Simulation summary

We ran scalar-relativistic r²SCAN on an isolated Si⁰–In⁰ atom pair (lowest electronic state found, the interaction energy over the bare nuclei's repulsion) (remark: not checked against measurements) and found that its screening function at an interatomic distance of 0.6 Å is 0.0453, its screening function at an interatomic distance of 0.7 Å is 0.0326, its screening function at an interatomic distance of 0.8 Å is 0.0230, its screening function at an interatomic distance of 0.9 Å is 0.0159, its screening function at an interatomic distance of 1 Å is 0.0110 and its screening function at an interatomic distance of 1.1 Å is 0.00775.
We ran PBE0-D3(BJ)//ωB97X-D3(BJ) on the gas-phase ion-pair formation e⁻ + AlMe2(CF3) → AlMe2⁺ + CF3⁻ + e⁻ (remark: not checked against measurements) and found that its thermochemical onset at 0 K is 8.01 eV.
We ran CCSD(T)//PBE0-D3(BJ) on the gas-phase reaction [SiCl2]2 → 2 SiCl2 (remark: not checked against measurements) and found that its dissociation enthalpy at 298 K is 89.0 kJ/mol.
We ran HISS on interstitial Mo in monoclinic HfO2 in P21/c (net spin 2 μB at charge +4 and 1 μB at charge +3) (remark: the spin is unsure; an unsure charge correction; such values missed their lab check) and found that its reorganization energy in charge state +4, from the optimized geometry of charge state +3 is 0.91 eV, its Huang–Rhys factor for lattice relaxation after the charge-state change +3 → +4, evaluated in charge state +4 is 20, its effective harmonic phonon energy of the q = +4 potential energy curve in the +4/+3 configuration coordinate diagram is 37 meV, its reorganization energy in charge state +3, from the optimized geometry of charge state +4 is 0.92 eV, its Huang–Rhys factor for lattice relaxation after the charge-state change +4 → +3, evaluated in charge state +3 is 21 and its effective harmonic phonon energy of the q = +3 potential energy curve in the +4/+3 configuration coordinate diagram is 37 meV.
We ran PBEsol on the band of the bend of SiH bonded to three Ge (2 modes per cell) at the reacting site before the step Si-H* + HfCl4 → Si-HfCl3* + HCl on hydrogen-terminated Si$_{0.5}$Ge$_{0.5}$(100) (2×1 reconstruction, one hydrogen atom at each end of every dimer) (1.2 nm² cell) (remark: one random arrangement of the alloy) and found that its intensity-weighted harmonic frequency ΣI_iω_i/ΣI_i is 573 cm⁻¹.
When an N atom (in C2H5N; bonded to 2 C, and to Al and Ru of the surface) of reacted Ta(NMe2)5 (split into C8H24N4Ta (on Al and Ru), C2H5N (on Al and Ru) and H (on Ru)) on pristine RuAl (110) facet (coverage 1.00 per nm²) is calculated with r²SCAN ΔSCF on r²SCAN+rVV10 geometries (remark: not checked against measurements; other products may be lower), the N 1s core-level shift with respect to the mean of the nonequivalent N sites bound to 2 C and Ta in gaseous PDMAT after adding the adsorbate-free surface's work function is 0.73 eV, the initial-state part of the N 1s shift (relative to N bonded to 2 C and Ta in gaseous Ta(NMe2)5, the mean over its unlike such atoms, after adding the adsorbate-free surface's work function) is 3.05 eV and the final-state (screening) part of the N 1s shift (relative to N bonded to 2 C and Ta in gaseous Ta(NMe2)5, the mean over its unlike such atoms, after adding the adsorbate-free surface's work function) is -2.32 eV.
When tetraisopropoxohafnium adsorbed on a full inhibitor layer of aniline (bound by aniline → C6H6N* + ½ H2; 5.4 per nm²), less one molecule per cell, on clean Cu(111) surface (1.48 nm² cell, gas at 10 Pa) is calculated with transition-state theory on optB88-vdW//r²SCAN+rVV10 (remark: not checked against measurements; with estimated vibrations), the log10 of the equilibrium fractional coverage of the molecular (non-dissociated) precursor state at 250 °C, ignoring its reactions is -5.4.
We ran ωB97M-V//ωB97X-D3(BJ) on the gas-phase ion-pair formation e⁻ + Hf(NMe2)2(NEtMe) → Hf(NMe2)(NEtMe)⁺ (rearranged) + NMe2⁻ + e⁻ (remark: not checked against measurements) and found that its thermochemical onset at 0 K is 8.83 eV.
When the reaction cymene* + O* → cyclo[C(CH(CH3)2)CHCHC(CH2)CHCH]* + OH* on Ru(0001) (cymene: p-cymene) is calculated with harmonic transition-state theory on rev-vdW-DF2 (remark: this method missed its lab check on barriers), the log10 k$_{fwd}$ (s⁻¹ per site, unit coverages) at 200 °C is 1.2, the log10 k$_{fwd}$ (s⁻¹ per site, unit coverages) at 300 °C is 3.3, the log10 k$_{fwd}$ (s⁻¹ per site, unit coverages) at 400 °C is 4.8 and the log10 of the reverse rate coefficient in s⁻¹ per surface site at 300 °C, for unit coverages of the reacting species is 4.4.
When the reaction OH* + MeSH → SMe* + H2O (MeSH = methanethiol) on methylated amorphous SiO2 (a model of SiOCH), with 2.8 Si-CH3 and 1.4 OH per nm² (1.45 nm² cell) is calculated with r²SCAN+rVV10 (remark: one patch of a glass that a learned potential made; the slab may have a lower form), the d$_{TS}$(H–O) of the bond formed in the reaction is 1.12 Å, the d$_{TS}$(Si–S) of the bond formed in the reaction is 2.40 Å, the d$_{TS}$(S–H) of the bond cleaved in the reaction is 1.76 Å, the d$_{TS}$(Si–O) of the bond cleaved in the reaction is 1.80 Å, the lower bound on the magnitude of the imaginary vibrational frequency at the transition state is 602 cm⁻¹ and the ZPE correction to the transition-state energy, relative to the separated reactants is 0.00 eV.
When w-ZnO ((0001) film at +2% biaxial strain, single domain) is calculated with LDA (remark: not checked against measurements; may be wrong, to judge by measurements), the substrate-clamped piezoelectric constant d$_{33}$,f in the out-of-plane direction is 8.14 pm/V.
When the reaction CuF$_{2}$(g) → CuF(g) + F(g) is calculated with PBE0-D3(BJ)//ωB97X-D3(BJ) (remark: not checked against measurements), the bond dissociation energy at 0 K is 3.81 eV.
We ran PBE0-D3(BJ)/SMD//B3LYP-D4 with 12 explicit outer waters on the aqueous half-reaction [Co(HO2)(H2O2)(O2)(H2O)3] + e⁻ ⇌ [Co(HO2)3(H2O)3]⁻ (ligand, in any protonation state: peroxide) (remark: the method's mean absolute error on like measurements is 0.19 V; a ligand is largely a radical, so the oxidation state is only formal) and found that its standard half-cell reduction potential versus SHE is 0.71 V.
When bis(ethylcyclopentadienyl)ruthenium adsorbed on a full inhibitor layer of HCOOH (bound by HCOOH + NH2* → CHO2* + NH3; 4.3 per nm²) on amorphous Si$_{3}$N$_{4}$ surface with 4.3 NH$_{2}$ nm⁻² and 4.3 NH nm⁻² (1.16 nm² cell) is calculated with transition-state theory on r²SCAN+rVV10 (remark: not checked against measurements; one patch of a glass that a learned potential made; the slab has a lower form; with estimated vibrations), the Arrhenius parameter E$_{a}$ of molecular desorption at 250 °C is 0.98 eV, the log10 of the pre-exponential for desorption of the adsorbed molecule without reaction, in s⁻¹, at 250 °C is 18.2, the log10(k$_{des}$/s⁻¹) for molecular desorption at 150 °C is 6.5, the log10(k$_{des}$/s⁻¹) for molecular desorption at 250 °C is 8.8 and the log10(k$_{des}$/s⁻¹) for molecular desorption at 350 °C is 10.3.
When $\mathrm{As_{Al}}$ in 2H-AlN (charge +1, spin 1/2, about Cs symmetry, nucleus: N with 3 Al at 1.88 to 1.91 Å and 1 As at 2.04 Å, with the most spin) is calculated with HSE06 (remark: this charge is never the stable one), the isotropic part of the nitrogen-14 hyperfine tensor is 78.0 MHz, the ¹⁴N anisotropic hyperfine constant b (A∥ = a + 2b) is 13.0 MHz, the ¹⁴N nuclear quadrupole coupling constant is 2.22 MHz, the electric field gradient asymmetry parameter is 0.01, the integrated spin magnetization in the atom's Voronoi volume is 0.261 electrons and the N$_{s}$↑ − N$_{s}$↓ in the atom's PAW sphere is 0.028 electrons.
We ran r²SCAN with a full core hole on an O atom (neighbours Zn at 1.97 Å (which has 4 O), Zn at 1.97 Å (4 O), In at 2.09 Å (5 O), In at 2.15 Å (5 O)) in amorphous phase of In-Ga-Zn-O with 5:1:6 cation stoichiometry (defect-free, quenched sample 2, 1 eV broadening, energy scale calibrated to ZnO's measured peak) (remark: not checked against measurements; a learned potential made the glass) and found that its X-ray absorption cross-section σ at O K-edge peak 1 of 4 is 0.82 Mb, its σ$_{peak}$ (O K-edge, 2nd of 4 peaks) is 1.05 Mb, its O K-edge XANES peak cross-section (peak 3 of 4) is 0.98 Mb and its maximum cross-section of the 4th of 4 peaks in the O K-edge absorption spectrum is 0.43 Mb.
We ran ωB97X-D3(BJ) on gaseous AlH(OtBu) (name: (tert-butoxo)hydridoaluminium) and found that its center–ligand internuclear distance R(Al–H) is 1.606 Å, its r(Al-O) is 1.693 Å and its ∠H–Al–O is 114 °.
We ran rev-vdW-DF2//r²SCAN+rVV10 on the reaction Cl(g) → Cl(surface) on Mo(110) with 3.6 × 10¹⁴ Cl atoms/cm² adsorbed onto its 0.5 ML (2×1) phase of threefold-hollow O (1.12 nm² cell) (remark: r2SCAN+rVV10 missed its lab check; a rebuilt layer, which a real surface needn't reach) and found that its average ΔE of reaction over the coverage range from zero to the present coverage is -3.84 eV.
When a Zn atom (neighbours O at 1.91 and 1.92 Å; nearest metal Ga at 2.66 Å; 2.25 Å from the defect) with the most spin in its sphere at an O vacancy holding one H (charge 0; as H on metal; the missing O was bonded to 2 Ga and 2 Zn; nearest metals Zn at 1.9 Å, Ga at 2.1 Å, Ga at 2.1 Å, Zn at 2.3 Å and Zn at 3.2 Å) in a-GaZnO (Ga:Zn = 1:1) is calculated with r²SCAN (remark: not checked against measurements; a learned potential made the glass; the isotropic part lacks core polarization; this form is never the stable one in HSE06), the contact hyperfine coupling to the Zn-67 nucleus is 424 MHz, the principal ⁶⁷Zn HFCC (smallest in magnitude) is 410 MHz, the intermediate-magnitude ⁶⁷Zn A-tensor principal component is 415 MHz and the largest-magnitude principal value of the ⁶⁷Zn hyperfine tensor is 447 MHz.
We ran r²SCAN+rVV10 on one Ne atom in borophosphosilicate glass with three B and two P to 14 Si (modelled as Si28B6P4O75) (at one cell's bottleneck, in a ring of 4 Si, 1 B, 2 P and 7 O atoms, centred 2.02 Å from the nearest atom of the undisturbed glass, closest contact Ne to O 2.41 Å) (remark: the glass is a bond-switching model; the top is approximate, as no saddle converged) and found that its length of the jump through the saddle point is 4.7 Å, its max. net displacement of a matrix atom in the diffusion jump is 0.2 Å, its energy barrier for that single jump from its higher-energy side at coarser settings is 0.48 eV and its single-jump E$_{a}$ from the more stable side (coarser settings) is 0.50 eV.
We ran r²SCAN on an O atom (bonded to 2 In and 2 Zn; 3.34 Å from the defect) at interstitial H (charge -1; as a hydroxyl; nearest metals Ga at 2.4 Å, Zn at 2.8 Å, In at 2.9 Å, Ga at 3.0 Å and Ga at 3.2 Å) in amorphous InGaZnO4 of low density (5.24 g/cm³) (remark: such values missed their lab check; a learned potential made the glass; it may ionize in a larger cell; metals trap two of the electrons, and in HSE06 such forms are almost never as stable as charge +1; includes a lasting rearrangement of the glass) and found that its ¹⁷O NMR quadrupolar coupling parameter C_Q is 2.58 MHz and its quadrupolar asymmetry parameter η$_{Q}$ is 0.62.
When RP-phase Ca$_{2}$SnO$_{4}$ (stress-free, space group Pbca) is calculated with r²SCAN+rVV10 (remark: not checked against measurements), the fractional contribution of oxygen to the valence band edge is 0.93, the fractional contribution of calcium to the valence band edge is 0.05, the O character of the CBM is 0.46, the Sn character of the CBM is 0.31 and the Ca character of the CBM is 0.23.
We ran ωB97M-V//ωB97X-D3(BJ) on the gas-phase dissociative electron attachment e⁻ + W(NtBu)2(NMe2) → W(NtBu)2⁻ + NMe2 (remark: not checked against measurements) and found that its thermochemical onset at 0 K is 2.60 eV.
When $\mathrm{Si_{O}}$ in ceria (CeO$_{2}$) is calculated with r²SCAN, the distance between Si and its nearest neighbor O in the +6 charge state is 1.64 Å and the Si dopant offset from the lattice site at q = +6 is 2.13 Å.